Calculated properties

r²SCAN predicts that Y₂PdPt in Pmn2₁ has an optical reflectivity R at 450 nm of 47 %, an optical reflectivity R at 550 nm of 45 %, an optical reflectivity R at 633 nm of 48 % and an optical reflectivity R at 650 nm of 48 %.

r²SCAN predicts that Pd₂CuGa in Fm3̄m has an optical reflectivity R at 450 nm of 44 %, an optical reflectivity R at 550 nm of 55 %, an optical reflectivity R at 633 nm of 60 % and an optical reflectivity R at 650 nm of 61 %.

r²SCAN predicts that NiPd₃ in I4/mmm has an optical reflectivity R at 450 nm of 65 %, an optical reflectivity R at 550 nm of 69 %, an optical reflectivity R at 633 nm of 74 % and an optical reflectivity R at 650 nm of 74 %.

r²SCAN gives AgPdSe₂ in R3̄m an optical reflectivity R at 450 nm of 65 %, an optical reflectivity R at 550 nm of 75 %, an optical reflectivity R at 633 nm of 74 % and an optical reflectivity R at 650 nm of 74 %.